bare TiN(100), surface Ti atom (bonded to 5 N, and to S of the adsorbate; level with the adsorbate-free surface's top heavy atom; one of 2 alike) beside reacted SF4 (split into FS (on Ti) and 3 × F (on Ti)), coverage 0.86 per nm² by r²SCAN ΔSCF on r²SCAN+rVV10 geometries (remark: its lab check passed, but had no case like this; other products may be lower) -> ΔE_B(Ti 2p3/2) relative to the substrate line 0.26 eV, Ti 2p3/2 XPS shift due to initial-state effects, measured from the substrate's own peak 0.32 eV, screening component of the substrate-referenced titanium 2p3/2 binding-energy shift -0.06 eV